Calculated properties

NiO3Si [R-3, no. 148]; r²SCAN+U+rVV10; formation energy per atom: -2.28 eV per atom
Fe9Co7 [Pm-3m]; DFT-r2SCAN; theoretical density: 8.30 g/cm3; E_compound − E_competing phases: -5 meV atom⁻¹; atomization energy per atom: 4.90 eV per atom; Fermi-level density of states: 0.21 per eV per atom
Hf2Al4C5 [R-3m], interstitial Cu; DFT-r2SCAN; Cu–host binding energy for a single guest atom: -1.68 eV; volume occupied by a single inserted Cu atom: 7.3 Å³; total magnetic moment of the cell with one extra Cu atom relative to the pristine cell: 0.00 μ_B
CoO8W2Y [P-1, no. 2]; r²SCAN+U (remark: the magnetic order is undecided); magnetic moment per atom: 0.17 μ_B/atom
BHf4N3 [Pm-3m, no. 221], (100) surface; DFT-r2SCAN (remark: on the Hf2BN side of (100), next to B and Hf); N2 dissociation barrier starting from the gas-phase molecule at the r2SCAN level: 1.03 eV; DFT-r2SCAN energy of side-by-side N2 dissociation products: -2.85 eV
Ag3Hf20Sn12V [P-31m, no. 162]; DFT-PBEsol; theoretical Eg: 0.00 eV
Ta3NbC4 [Pm-3m]; DFT-r2SCAN; magnetic moment per atom: 0.00 μ_B/atom
CdLi2O2 [P-3m1, no. 164]; DFT-r2SCAN; formation energy per atom: -1.69 eV per atom